First-principles data

the gas-phase reaction H2O + cyclo[CH2SiH2CH2SiH2] → CH3SiH2CH2SiH2OH, second reactant: a molecular model of a carbosilane ring of two Si; surface modeled: a low-k organosilicate by transition-state theory with Eckart tunneling on r2SCAN-D4//ωB97X-D3(BJ) (remark: not checked against measurements) → log10 of the rate constant in cm³ molecule⁻¹ s⁻¹ (100 °C, high-pressure limit) -29.9, log10 of the rate constant in cm³ molecule⁻¹ s⁻¹ (200 °C, high-pressure limit) -26.4, log10 of the rate constant in cm³ molecule⁻¹ s⁻¹ (300 °C, high-pressure limit) -24.1, log10 of the rate constant in cm³ molecule⁻¹ s⁻¹ (400 °C, high-pressure limit) -22.4
vapor-phase ligand metathesis of SiH3N(CH3)2 with SiH2Cl2 giving SiH3Cl and SiH2ClN(CH3)2 by transition-state theory with Eckart tunneling on PBE0-D3(BJ)//ωB97X-D3(BJ) (remark: not checked against measurements) → log10 of the rate constant in cm³ molecule⁻¹ s⁻¹ (100 °C, high-pressure limit) -20.9, log10 of the rate constant in cm³ molecule⁻¹ s⁻¹ (200 °C, high-pressure limit) -19.8, log10 of the rate constant in cm³ molecule⁻¹ s⁻¹ (300 °C, high-pressure limit) -19.1, log10 of the rate constant in cm³ molecule⁻¹ s⁻¹ (400 °C, high-pressure limit) -18.6
vapor-phase ligand metathesis of TaI5 with Al(C2H5)3 giving Ta(C2H5)I4 and Al(C2H5)2I by transition-state theory with Eckart tunneling on PBE0-D3(BJ)//ωB97X-D3(BJ) (remark: not checked against measurements; overstated, as the saddle lies below the reactants) → log10 of the rate constant in cm³ molecule⁻¹ s⁻¹ (100 °C, high-pressure limit) -11.2, log10 of the rate constant in cm³ molecule⁻¹ s⁻¹ (200 °C, high-pressure limit) -12.3, log10 of the rate constant in cm³ molecule⁻¹ s⁻¹ (300 °C, high-pressure limit) -13.0, log10 of the rate constant in cm³ molecule⁻¹ s⁻¹ (400 °C, high-pressure limit) -13.5
gas-phase ligand exchange Pt(MeCp)(CH3)3 + AlH(CH3)2 → PtH(MeCp)(CH3)2 + Al(CH3)3 by transition-state theory with Eckart tunneling on PW6B95-D3(BJ)//ωB97X-D3(BJ) (remark: not checked against measurements) → log10 of the rate constant in cm³ molecule⁻¹ s⁻¹ (100 °C, high-pressure limit) -20.4, log10 of the rate constant in cm³ molecule⁻¹ s⁻¹ (200 °C, high-pressure limit) -19.5, log10 of the rate constant in cm³ molecule⁻¹ s⁻¹ (300 °C, high-pressure limit) -18.9, log10 of the rate constant in cm³ molecule⁻¹ s⁻¹ (400 °C, high-pressure limit) -18.4
bimolecular gas-phase addition step H2 + MoO2I2 → Mo(OH)2I2 by transition-state theory with Eckart tunneling on r2SCAN-D4//ωB97X-D3(BJ) (remark: not checked against measurements; needs a change of spin, so may be far slower; may be far slower at low pressure; a path in another spin may be far faster) → log10 of the rate constant in cm³ molecule⁻¹ s⁻¹ (100 °C, singlet path, high-pressure limit) -38.6, log10 of the rate constant in cm³ molecule⁻¹ s⁻¹ (200 °C, singlet path, high-pressure limit) -34.0, log10 of the rate constant in cm³ molecule⁻¹ s⁻¹ (300 °C, singlet path, high-pressure limit) -30.5, log10 of the rate constant in cm³ molecule⁻¹ s⁻¹ (400 °C, singlet path, high-pressure limit) -27.9
gas-phase protolysis Rh(C2H4)2(acac) + HCl → Rh(C2H4)2Cl + Hacac, Hacac: acetylacetone (enol), acac: acetylacetonate by transition-state theory with Eckart tunneling on r2SCAN-D4//ωB97X-D3(BJ) (remark: the same calculation in ωB97M-V missed its lab check on rates) → log10 of the rate constant in cm³ molecule⁻¹ s⁻¹ (100 °C, high-pressure limit) -15.5, log10 of the rate constant in cm³ molecule⁻¹ s⁻¹ (200 °C, high-pressure limit) -14.9, log10 of the rate constant in cm³ molecule⁻¹ s⁻¹ (300 °C, high-pressure limit) -14.5, log10 of the rate constant in cm³ molecule⁻¹ s⁻¹ (400 °C, high-pressure limit) -14.3
the gas-phase reaction HfCpCl3 + HOSiH2OSiH2OH → Hf(OSiH2OSiH2OH)Cl3 + CpH, path: direct proton transfer from the second OH; second reactant: a molecular model of a pair of neighbouring silanols; surface modeled: silica by transition-state theory with Eckart tunneling on PW6B95-D3(BJ)//ωB97X-D3(BJ) (remark: not checked against measurements) → log10 of the rate constant in cm³ molecule⁻¹ s⁻¹ (100 °C, high-pressure limit) -21.4, log10 of the rate constant in cm³ molecule⁻¹ s⁻¹ (200 °C, high-pressure limit) -20.7, log10 of the rate constant in cm³ molecule⁻¹ s⁻¹ (300 °C, high-pressure limit) -20.2, log10 of the rate constant in cm³ molecule⁻¹ s⁻¹ (400 °C, high-pressure limit) -19.8
gas-phase silylation reaction MoCl4 + SiH2Cl2 → Mo(SiHCl2)Cl3 + HCl by transition-state theory with Eckart tunneling on PBE0-D3(BJ)//ωB97X-D3(BJ) (ωB97X-V for some structures) (remark: not checked against measurements) → log10 of the rate constant in cm³ molecule⁻¹ s⁻¹ (100 °C, high-pressure limit) -31.3, log10 of the rate constant in cm³ molecule⁻¹ s⁻¹ (200 °C, high-pressure limit) -27.7, log10 of the rate constant in cm³ molecule⁻¹ s⁻¹ (300 °C, high-pressure limit) -25.2, log10 of the rate constant in cm³ molecule⁻¹ s⁻¹ (400 °C, high-pressure limit) -23.5
gas-phase ligand exchange MoH2Cp2 + AlCl3 → MoHCp2Cl + AlHCl2 by transition-state theory with Eckart tunneling on r2SCAN-D4//ωB97X-D3(BJ) (remark: not checked against measurements; the pair may be trapped as a complex) → log10 of the rate constant in cm³ molecule⁻¹ s⁻¹ (100 °C, high-pressure limit) -21.2, log10 of the rate constant in cm³ molecule⁻¹ s⁻¹ (200 °C, high-pressure limit) -18.7, log10 of the rate constant in cm³ molecule⁻¹ s⁻¹ (300 °C, high-pressure limit) -17.7, log10 of the rate constant in cm³ molecule⁻¹ s⁻¹ (400 °C, high-pressure limit) -17.3
the gas-phase silylation ZrF4 + SiH4 → Zr(SiH3)F3 + HF by transition-state theory with Eckart tunneling on r2SCAN-D4//ωB97X-D3(BJ) (remark: not checked against measurements) → log10 of the rate constant in cm³ molecule⁻¹ s⁻¹ (100 °C, high-pressure limit) -40.3, log10 of the rate constant in cm³ molecule⁻¹ s⁻¹ (200 °C, high-pressure limit) -33.6, log10 of the rate constant in cm³ molecule⁻¹ s⁻¹ (300 °C, high-pressure limit) -29.5, log10 of the rate constant in cm³ molecule⁻¹ s⁻¹ (400 °C, high-pressure limit) -26.7
gas-phase reaction HfCl4 + Si(NH2)4 → Hf(NH2)Cl3 + SiCl(NH2)3, second reactant: a molecular model of an amino group; surface modeled: silicon nitride by transition-state theory with Eckart tunneling on PW6B95-D3(BJ)//ωB97X-D3(BJ) (remark: not checked against measurements; the pair has a much lower bound form, so the molecule may stay on the site instead; another of the model's groups binds in the highest saddle, which may lie too low; overstated, as the saddle lies below the reactants; the pair may be trapped as a complex) → log10 of the rate constant in cm³ molecule⁻¹ s⁻¹ (100 °C, high-pressure limit) -12.4, log10 of the rate constant in cm³ molecule⁻¹ s⁻¹ (200 °C, high-pressure limit) -13.2, log10 of the rate constant in cm³ molecule⁻¹ s⁻¹ (300 °C, high-pressure limit) -13.7, log10 of the rate constant in cm³ molecule⁻¹ s⁻¹ (400 °C, high-pressure limit) -14.0
Ta((CH3)3CN)(N(CH3)2)3 + H2O → Ta((CH3)3CNH)(N(CH3)2)3(OH) addition channel in the gas phase by transition-state theory with Eckart tunneling on PBE0-D3(BJ)//ωB97X-D3(BJ) (remark: not checked against measurements; may be far slower at low pressure) → log10 of the rate constant in cm³ molecule⁻¹ s⁻¹ (100 °C, high-pressure limit) -14.9, log10 of the rate constant in cm³ molecule⁻¹ s⁻¹ (200 °C, high-pressure limit) -14.6, log10 of the rate constant in cm³ molecule⁻¹ s⁻¹ (300 °C, high-pressure limit) -14.3, log10 of the rate constant in cm³ molecule⁻¹ s⁻¹ (400 °C, high-pressure limit) -14.1
gas-phase reaction HfI4 + SiF(OH)(OSiH3)2 → Hf(OSiF(OSiH3)2)I3 + HI, second reactant: a molecular model of a silanol beside a fluoride; surface modeled: silica by transition-state theory with Eckart tunneling on ωB97M-V//ωB97X-D3(BJ) (remark: not checked against measurements; another of the model's groups binds in the highest saddle, which may lie too low) → log10 of the rate constant in cm³ molecule⁻¹ s⁻¹ (100 °C, high-pressure limit) -16.7, log10 of the rate constant in cm³ molecule⁻¹ s⁻¹ (200 °C, high-pressure limit) -16.8, log10 of the rate constant in cm³ molecule⁻¹ s⁻¹ (300 °C, high-pressure limit) -16.7, log10 of the rate constant in cm³ molecule⁻¹ s⁻¹ (400 °C, high-pressure limit) -16.7
vapor-phase ligand metathesis of In(CH3)3 with SiCl4 giving In(CH3)2Cl and SiCl3CH3 by transition-state theory with Eckart tunneling on CCSD(T)//ωB97X-D3(BJ) (remark: not checked against measurements; its basis overbinds saddles with such heavy atoms, so the barrier is probably too low) → log10 of the rate constant in cm³ molecule⁻¹ s⁻¹ (100 °C, high-pressure limit) -29.2, log10 of the rate constant in cm³ molecule⁻¹ s⁻¹ (200 °C, high-pressure limit) -26.3, log10 of the rate constant in cm³ molecule⁻¹ s⁻¹ (300 °C, high-pressure limit) -24.4, log10 of the rate constant in cm³ molecule⁻¹ s⁻¹ (400 °C, high-pressure limit) -23.0
gas-phase silylation reaction SiCl(CH3)3 + Si2H6 → CH3SiCl(CH3)SiH3 + SiH3CH3 by transition-state theory with Eckart tunneling on PW6B95-D3(BJ)//ωB97X-D3(BJ) (remark: not checked against measurements) → log10 of the rate constant in cm³ molecule⁻¹ s⁻¹ (100 °C, high-pressure limit) -59.6, log10 of the rate constant in cm³ molecule⁻¹ s⁻¹ (200 °C, high-pressure limit) -50.3, log10 of the rate constant in cm³ molecule⁻¹ s⁻¹ (300 °C, high-pressure limit) -44.2, log10 of the rate constant in cm³ molecule⁻¹ s⁻¹ (400 °C, high-pressure limit) -39.9
the gas-phase abstraction MoO2Cl2 + CH3 → MoO2Cl + CH3Cl by transition-state theory with Eckart tunneling on r2SCAN-D4//ωB97X-D3(BJ) (remark: not checked against measurements) → log10 of the rate constant in cm³ molecule⁻¹ s⁻¹ (100 °C, high-pressure limit) -21.4, log10 of the rate constant in cm³ molecule⁻¹ s⁻¹ (200 °C, high-pressure limit) -18.7, log10 of the rate constant in cm³ molecule⁻¹ s⁻¹ (300 °C, high-pressure limit) -17.3, log10 of the rate constant in cm³ molecule⁻¹ s⁻¹ (400 °C, high-pressure limit) -16.5